DFT results

compound	system	functional	remark	fundamental frequency in the Morse oscillator model [cm-1]
β-Si3N4(0001) with 6.0 NH2 and 6.0 NH per nm²	band of the symmetric N-H stretch of weakly hydrogen-bonded NH2 bonded to Si (5 modes per cell) at the reacting site before the step N-H* + Hf(NEtMe)4 → N-Hf(NEtMe)3* + HNEtMe, 1.5 nm² cell	r2SCAN+rVV10	such values missed their lab check in r2SCAN+rVV10; rough for a hydrogen-bonded group	3339
a-SiO2 surface at a coverage of 4.1 OH/nm²	band of the O-H stretch of hydrogen-bonded OH bonded to Si (the highest in wavenumber of 3 such; one mode per cell) at the reacting site before the step O-H* + SiMe3Cl → O-SiMe3* + HCl, 1.5 nm² cell	r2SCAN+rVV10	such values missed their lab check in r2SCAN+rVV10; one small patch, and a learned potential made the glass; rough for a hydrogen-bonded group	3467